Simulation summary

| formula | space group | system | lab value | theory | result |
|---|---|---|---|---|---|
| La2SnO2 | I4/mmm | - | - | r²SCAN | formation energy -2.74 eV per atom |
| Er3 Fe2 Si3 | Cmcm | - | - | GGA-PBEsol | volume 17.1 Å³ per atom |
| rock-salt YN | Fm-3m | - | density 5.89 g/cm³ (X-ray density), cohesive energy 1197 kJ/mol, or 6.203 eV per atom (heats of formation) | r²SCAN | density 5.83 g/cm³; energy above competing phases -334 meV/atom; cohesive energy 6.41 eV/atom |
| MgGa2SnN4 | I-42m | (102) surface | - | r²SCAN | ionization potential 5.06 eV |